Compound  System  Functional  Remark  Result
CoCp(CO)2 adsorbed on fluorinated bixbyite Y2O3(111), with 3.1 bridging F per nm²  coverage 0.52 per nm², intact  RPBE-D3//r²SCAN+rVV10  not checked against measurements  binding energy to the surface (negative if bound) -0.53 eV
Hf(NMe2)4 adsorbed on AlN(0001), with OH on three in four of the top Al atoms and H2O on the rest  coverage 1.00 per nm², intact  RPBE-D3//r²SCAN+rVV10  not checked against measurements; the slab has an unscreened polarization field; the surface is metastable, as it has a lower form; at best metastable, as a reacted form is lower in r2SCAN+rVV10  binding energy to the surface (negative if bound) -0.96 eV
atomic Cl adsorbed on Al/Ni-terminated NiAl(110) precovered with 5.3 C2H5 per nm²  0.94 nm² cell  rev-vdW-DF2  this method missed its lab check on clean surfaces; the layer rearranges into a lower form than its reference  ΔE_ads (negative for stable adsorption) -3.39 eV; change in adsorption energy relative to the clean surface (positive = weaker binding) -0.07 eV
SF6 adsorbed on amorphous HfO2 with 6.7 F per nm²  coverage 0.84 per nm², intact  RPBE-D3//r²SCAN+rVV10  not checked against measurements; one small patch, and a learned potential made the glass; the surface is metastable, as it has a lower form  binding energy to the surface (negative if bound) -0.33 eV
Hf(NEtMe)4 adsorbed on bare hexagonal La2O3(0001)  coverage 0.83 per nm², intact  ωB97M-V//r²SCAN+rVV10  not checked against measurements  binding energy to the surface (negative if bound) -2.87 eV
SiH4 on Si-terminated HfSi(210) (b < c < a setting)  -  optB88-vdW//rev-vdW-DF2  the same calculation in rev-vdW-DF2 missed its lab check  ΔE_ads (negative for stable adsorption) -1.14 eV
adsorbed WF6 on the clean (001) face of tetragonal W2N (isostructural with β-Mo2N)  coverage 0.68 per nm², intact  r²SCAN+rVV10  this method missed its lab check; partly dissociated, with a bond stretched by over 18%; the surface is metastable, as it has a lower form  binding energy to the surface (negative if bound) -4.14 eV
MgCp2 adsorbed on fluorinated rutile TiO2(110), with 5.2 terminal F and 5.2 bridging F per nm²  coverage 0.87 per nm², intact  HSE06-D3//r²SCAN+rVV10  not checked against measurements; partly dissociated, with a bond stretched by over 18%; the gap nearly closes, so it's sensitive to the cell and method; depends on the slab's thickness; the surface is metastable, as it has a lower form  binding energy to the surface (negative if bound) -1.57 eV